Computed values

Calculations on the band of the rock of CH3 bonded to C (mixed with the twist of CH2 bonded to C and Rh; the 4th highest in wavenumber of 4 such; one mode per cell) at the reacting site after the step ZnEt2 → ZnEt* + Et* on bare Rh(111) (1.0 nm² cell) with rev-vdW-DF2 (remark: such values missed their lab check in r2SCAN+rVV10; the product may have lower forms) yield a harmonic wavenumber of 848 cm-1.

Calculations on decohesion between adjacent (310) planes in C (carbon) [Fd$\bar{3}$m] (a cut that shares one atomic plane's atoms between the two sides) with r²SCAN (remark: not checked against measurements; this cut was chosen for its relaxed work, and a flat one may break fewer bonds) yield a rigid work of separation (both faces together, unrelaxed) of 17.00 J/m², a peak traction (in rigid separation) of 191.4 GPa, an opening at the peak traction of 0.6 Å and a rigid work of separation per broken bond of 3.54 eV.

With ωB97M-V/SMD//B3LYP-D4, we obtain for Si–Si bond cleavage in the SiGe cluster model SiH$_2$(OH)-Si(SiH$_3$)$_2$GeH$_3$ by HF$_2$⁻ in aqueous solution (3 further explicit waters, etchant at 1 mol/L, associative path) (remark: this method missed its lab check; the change with temperature is unreliable; rough, as its top isn't a saddle) a Gibbs energy barrier at 80 °C (largest rise from the reactants or any minimum reached first) of 65.3 kJ/mol and a log10 of the Eyring rate per bond in s⁻¹ (80 °C, 1 mol/L of etchant) of 3.2.

With binary-encounter-Bethe (BEB) theory on G0W0 levels//ωB97X-D3(BJ), we obtain for gaseous InMe2(hfac) (name: (hexafluoroacetylacetonato)dimethylindium) (remark: not checked against measurements) an electron-impact ionization rate coefficient (Maxwellian electrons, kT = 2 eV) of 3.6e-16 m³/s, an electron-impact ionization rate coefficient (Maxwellian electrons, kT = 3 eV) of 3.3e-15 m³/s, an electron-impact ionization rate coefficient (Maxwellian electrons, kT = 5 eV) of 2.5e-14 m³/s and an electron-impact ionization rate coefficient (Maxwellian electrons, kT = 10 eV) of 1.5e-13 m³/s.

With harmonic transition-state theory on r2SCAN+rVV10//rev-vdW-DF2, we obtain for the reaction AlH3(N(CH3)3)* → AlH2(N(CH3)3)* + H* on Al-terminated Al3Ta(110) precovered with 7.2 Br per nm² (1.4 nm² cell) (remark: the same calculation in rev-vdW-DF2 missed its lab check on clean surfaces' barriers; the layer has a lower arrangement that the search missed; the surface itself rearranges; may include a further rebuilding of the surface; may be too fast, as any rise to the separated fragments isn't counted) a log10 of the reaction probability per collision from the gas (300 °C, if the layer doesn't block it) of -0.5.

Calculations on a T-phase (P42/nmc) Hf$_{0.5}$Zr$_{0.5}$O$_2$ (101) film with 6 layers of metal ions and vacuum on both sides (indexed on a 3.6 × 3.6 × 5.2 Å cell, Hf and Zr in alternate planes, bare, doped with 2 In for Hf and 1 O vacancy per 45 Å² cell, dopants in the middle layers) with LDA on r2SCAN+rVV10 geometries (remark: not checked against measurements; the doped film is only metastable; includes a rearrangement of a face) yield a solution energy (taking up bixbyite In2O3 and giving off monoclinic HfO2) of 0.664 eV per In and a magnitude of the change on doping in the vacuum-level step of 0.30 eV.

With r²SCAN, we obtain for a C interstitial in monoclinic gallia (charge +4) a distance from C to O (the nearest O) of 1.25 Å, a stretching force constant between C and O (the nearest O) of 46.2 eV/Å², a distance from C to O (the 2nd to 3rd nearest O) of 1.32 Å and a stretching force constant between C and O (the 2nd to 3rd nearest O) of 26.7 eV/Å².

Calculations on an O vacancy with Mg in place of Hf beside it near the interface of amorphous HfO2 on amorphous In2O3 (0.6 Å into the amorphous In2O3 from interface 1) with TASK (remark: one site in one model; a metastable level in HSE06; the glass itself may hold the carrier; involves a charge at which the stack's own anions bond to each other; the same calculation in HSE06 missed its lab check) yield a transition level above valence band of amorphous In2O3 (+2/+1) of 0.59 eV.